Crystal; Symmetry; Case; Theory; Electric field gradient V_zz at the Na site [10²¹ V/m²]; Sodium quadrupole asymmetry parameter; Quadrupole coupling constant C_Q of ²³Na [MHz]; ²³Na nuclear quadrupole resonance frequency [MHz]
CrMn₃NaTe₅; Ama2; element: Na; DFT-r2SCAN; 0.07; 0.10; 0.18; 0.09